{"formula": "monoclinic ZrO2", "sg": "P21/c", "case": "Al on Zr's site next to Al on Zr's site, charge -1, spin 1/2, about C1 symmetry, nucleus: O with 1 Al at 1.84 Å and 2 Zr at 2.19 to 2.23 Å, 2.4 Å from the atom with the most spin", "xc": "r2SCAN on HSE06 geometries", "remark": "this charge is never the stable one", "C_Q(¹⁷O) [MHz]": -2.66, "Voronoi atomic spin population ρ [electrons]": 0.206}
{"formula": "wurtzite CdS", "sg": "P63mc", "case": "Ca on Cd's site, with the pure elements as reservoirs", "xc": "rev-vdW-DF2 with HSE06 band edges", "remark": "not checked against measurements", "defect formation enthalpy with the Fermi energy at midgap [eV]": -2.48, "equilibrium charge state for a mid-gap Fermi level [e]": 0.00}
{"formula": "ZrBr4* + H* → ZrBr3* + HBr* on Al-terminated D0₂₃-ZrAl3(110)", "xc": "rev-vdW-DF2", "remark": "this method missed its lab check; the path's real top is probably higher; only an estimate, as no saddle converged", "E_a relative to separately adsorbed reactants [eV]": 2.29}
{"formula": "TMGa adsorbed on the clean Re(0001) surface", "case": "molecular adsorption, coverage 0.95 nm⁻²", "xc": "r2SCAN+rVV10", "remark": "at best metastable, as a reacted form is lower in r2SCAN+rVV10", "Bader net charge on the adsorbed molecule or its fragments [e]": -0.26, "ΔΦ_ads [eV]": -0.73}
{"formula": "nitrided SiO2 on the 4H-SiC{0001} faces", "case": "C atom (bonded to 1 H at 1.11 Å and 3 Si at 1.86 to 1.90 Å; bonded to the added H; 1.1 Å into the 4H-SiC from the interface at the C face (000-1) of 4H-SiC) at interstitial H (charge 0; spin moment 1 μB; 2.1 Å into the 4H-SiC from the interface at the C face (000-1) of 4H-SiC) in a stack", "xc": "HSE06 ΔSCF", "remark": "atoms' shifts narrowly missed their lab check; one small model of the interface; the mean of any spin-split line", "C 1s core-level shift (CLS) referenced to the same atom in the defect-free cell [eV]": -2.04}
{"formula": "F on O's site in amorphous Ga-Zn oxide (Ga:Zn = 2:1)", "case": "at an O site originally bonded to Ga at 1.82 Å, Ga at 1.95 Å, Zn at 1.98 Å, Fermi level at the conduction band minimum, against ½F2 and ½O2", "xc": "HSE06", "remark": "a learned potential made the glass; not checked against measurements; one site in one model", "energy of formation for charge state +1 [eV]": -0.12}
{"formula": "SiH3CH3* → CH3* + SiH3* on W(110)", "xc": "harmonic transition-state theory on rev-vdW-DF2", "remark": "this method missed its lab check on barriers; it probably has a faster way to split", "log10 of the forward rate constant in s⁻¹ at 200 °C": 1.5, "log10 of the forward rate constant in s⁻¹ at 300 °C": 3.5, "log10 of the forward rate constant in s⁻¹ at 400 °C": 4.9, "log10 of the site-normalized backward rate constant in s⁻¹ at unit coverages, 300 °C": 3.9, "log10 of the reaction probability per gas-surface collision at 300 °C": 0.0}
{"formula": "CH2OH adsorbed on Ru(0001) precovered with 5.9 C2H5 per nm²", "case": "1.02 nm² cell", "xc": "rev-vdW-DF2", "d(C_ads–Ru_surf), shortest [Å]": 2.12, "d(O_ads–Ru_surf), shortest [Å]": 2.25, "intra-adsorbate C–H bond length [Å]": 1.10, "intra-adsorbate C–O bond length [Å]": 1.49, "intra-adsorbate O–H bond length [Å]": 0.98}
{"formula": "GeS2 in the amorphous state", "case": "one Kr atom, static, min.-energy site, 1 cell, d(center–nearest atom) = 2.97 Å in pristine glass, min. contact d(Kr···S) = 3.50 Å", "xc": "r2SCAN+rVV10", "remark": "a learned potential made the glass", "net charge on the Kr atom by Bader partitioning [e]": -0.01, "maximum atomic displacement of the glass [Å]": 0.60, "strain energy E_strain of the host glass [eV]": 0.13}
{"formula": "amorphous Si36O75H6 cell representing SiO2 with one OH per six silicon atoms", "case": "reaction Si-O + CH3OH → Si-OCH3 + H-O of one molecule with one Si-O bond, for cleavage of one 1.63 Å bond selected for a low transition-state energy, where the attacked Si has 4 O neighbors and the departing O has 2 Si neighbors, with an Si–O–Si angle of 136°", "xc": "PBE0-D3(BJ) on r2SCAN+rVV10 geometries", "remark": "not checked against measurements; the glass is a bond-switching model; other bonds change too", "energy of the pre-reaction complex relative to the gas-phase molecule and the bare glass [eV]": -0.18}
{"formula": "β-Si3N4(0001) covered with NH2 (6.0 nm⁻²) and NH (6.0 nm⁻²)", "case": "band of the symmetric N-H stretch of weakly hydrogen-bonded NH2 bonded to Si (3 modes per cell) at the reacting site before the step N-H* + SiPh(OMe)3 → N-SiPh(OMe)2* + MeOH, 1.5 nm² supercell", "xc": "PBEsol", "remark": "such values missed their lab check in r2SCAN+rVV10", "intensity-weighted mean harmonic frequency [cm⁻¹]": 3366}
{"formula": "amorphous In-Zn-O with In:Zn = 5:1", "case": "O atom (neighbours In at 2.17 Å (which has 6 O), In at 2.19 Å (5 O), In at 2.25 Å (5 O), In at 2.41 Å (6 O); 1.79 Å from the defect) at an O vacancy (charge +2; the missing O was bonded to 4 In; nearest metals In at 2.1 Å, In at 2.2 Å, In at 2.3 Å, In at 2.3 Å and In at 3.4 Å), broadened by 1 eV, energy scale aligned to the experimental peak of ZnO", "xc": "r2SCAN with half a core hole", "remark": "not checked against measurements; a learned potential made the glass; includes a lasting rearrangement of the glass", "cross section at the 1st of 3 maxima in the O K-edge NEXAFS spectrum [Mb]": 1.38, "O K-edge XAS intensity at the top of peak 2 of 3 (as a cross section) [Mb]": 0.88, "absolute height of the 3rd of 3 oxygen K-edge absorption peaks [Mb]": 0.37}
{"formula": "F2 adsorbed on bare rutile-phase TiO2(110)", "case": "coverage 0.87 per nm², reacted: split into 2 × F (on Ti), 1 F-F bond opened", "xc": "r2SCAN+rVV10", "remark": "not checked against measurements; depends on the slab's thickness; other products may be lower", "energy change on reactive adsorption of the gas-phase molecule (negative if exothermic) [eV]": -3.05}
{"formula": "amorphous In-Ga-O with In:Ga = 1:2", "case": "Ga atom (bonded to 4 O; 3.53 Å from the defect) at an O vacancy with one H 2.7 Å away (charge -1; as H on metal; the missing O was bonded to 1 In and 2 Ga; the metals nearest to the vacant site are Ga at 0.8 Å, In at 2.3 Å, Ga at 2.8 Å, Ga at 3.2 Å and Ga at 3.5 Å)", "xc": "r²SCAN", "remark": "not checked against measurements; a learned potential made the glass; metals trap two of the electrons, and in HSE06 such forms are almost never as stable as charge +1; without the cell's charged background, about 0.2 eV higher per unit of positive charge; with the core hole its sign may differ", "initial-state Ga 1s core-level shift (CLS) from the mean Ga binding energy in the defect-free film [eV]": 0.35, "initial-state Ga 1s core-level binding energy shift relative to the same atom in the defect-free structure [eV]": 0.18}
{"formula": "HfN", "sg": "Fm-3m", "case": "dissolved Nb, rich limits set by the pure elements or spontaneous vacancies, ignoring other compounds", "xc": "PBEsol on r2SCAN geometries", "remark": "not checked against measurements", "activation energy for interstitial diffusion at equilibrium under Hf-rich conditions, referenced to the most stable site [eV]": 11.80, "activation energy for interstitial diffusion at equilibrium under N-rich conditions, referenced to the most stable site [eV]": 13.70}
{"formula": "(001) facet of monoclinic-phase HfO2, fluorinated to 7.6 bridging F per nm²", "case": "C atom (bonded to 3 H and N; one of 6 alike) of intact adsorbed HfCp(NMe2)3, areal coverage of 0.95 per square nanometer", "xc": "HSE06 ΔSCF on r2SCAN+rVV10 geometries", "remark": "its lab check passed, but had no case like this; one of several forms of this termination; the surface is metastable, as it has a lower form", "C 1s core ionization energy (relative to the vacuum level of the surface with no adsorbate, calibrated using one experimental peak) [eV]": 290.73}
{"formula": "interstitial H near the Ge(110)/GeO2 interface", "case": "z = 1.8 Å into a-GeO2 (z = 0 at interface 2), nearest bonded atoms 1 O at q = +1 and 1 O at q = -1", "xc": "HSE06", "remark": "one site in one model; a metastable level; the H stays a proton, with its electrons on the stack's own atoms; this method missed its lab check", "vertical trap level E_T − E_V(Ge) for charge -1 → 0 [eV]": -0.01, "E_relax after vertical transition (-1 → 0) [eV]": 0.57, "offset ΔQ of the potential energy minima in the configuration coordinate diagram, 0/-1 [amu^½ Å]": 7.0}
{"formula": "diamond-cubic Ge", "case": "P–vacancy pair (E center), spin-polarized, total moment 1 μB at charge state -2 and 0 μB at charge state -3", "xc": "HISS", "generalized coordinate change ΔQ, charge states -2/-3 [amu^½ Å]": 2.76, "largest shift in atomic position between the relaxed -2 and -3 charge states [Å]": 0.13}
{"formula": "RhSi", "sg": "Pnma", "case": "Fe migration by the interstitial mechanism, axes b < a < c", "xc": "r²SCAN", "Bader atomic charge of iron in the transition-state configuration [e]": 0.27, "magnetic moment of Fe at the transition state [Bohr magnetons]": 2.67, "saddle-point relaxation volume [Å³]": 15.6, "shortest Fe-Si interatomic distance at the saddle point [Å]": 2.24, "shortest Fe-Rh interatomic distance at the saddle point [Å]": 2.40}
{"formula": "amorphous In-Zn-O with In:Zn = 2:1", "case": "O atom (neighbours In at 2.15 Å (which has 6 O), In at 2.16 Å (5 O), In at 2.22 Å (6 O), Zn at 2.39 Å (5 O)), quenched structure 5, no defects", "xc": "r2SCAN ΔSCF", "remark": "not checked against measurements; a learned potential made the glass", "O 1s core-level binding energy shift relative to the O average in the defect-free film [eV]": -0.44}
{"formula": "reaction of H3O⁺(aq) with the GaAs model cluster Ga(OH)2(H2O)-AsH2 that hydrolyzes the Ga–As bond", "case": "hydrolysis, 1 extra explicit water, 1 M etchant", "xc": "r2SCAN-D4/SMD//B3LYP-D4", "remark": "this method missed its lab check; includes the metal's uptake of water; the metal may hold too few waters; with so few waters the separated reactants lie too high, so the etchant seems too reactive", "G_rel of the product complex (25 °C, reference: infinitely separated reactants) [kJ mol⁻¹]": -3.9}
{"formula": "otherwise Cl-covered Ge(001)-2×1", "case": "reaction Br* + H* → HBr(g) (recombinative desorption) at the two atoms of one dimer (Ge-Br and Sn-H), 2.56 nm² cell", "xc": "HSE06-D3(BJ)//r2SCAN+rVV10", "remark": "r2SCAN+rVV10 missed its lab check on barriers", "E_a [eV]": 1.37, "energy barrier of the reverse surface reaction, from adsorbed products [eV]": 0.31, "overall kinetic barrier for reaction and desorption (largest cumulative climb between any state and a later one) [eV]": 1.72}
{"formula": "4H-SiC", "sg": "P63mc", "case": "P on C's site next to P on Si's site, 4H polytype, charge +1, spin 1/2, on the hexagonal site of C and the quasi-cubic site of Si, about Cs symmetry, nucleus: Si with 4 C at 1.88 to 1.89 Å, 2.77 Å from the atom with the most spin, mean of 2 alike", "xc": "DD-PBE0 on HSE06 geometries", "remark": "this charge is never the stable one", "Voronoi atomic spin population ρ [electrons]": 0.044}
{"formula": "wurtzite GaN", "case": "interstitial Ir atom, charge 0, spin 1/2, about Cs symmetry, nucleus: Ga with 4 N at 1.88 to 1.96 Å, 3.63 Å from the atom with the most spin, mean of 2 alike", "xc": "DD-PBE0 on HSE06 geometries", "e²qQ/h for ⁶⁹Ga [MHz]": -10.2, "Voronoi atomic spin population ρ [electrons]": 0.007}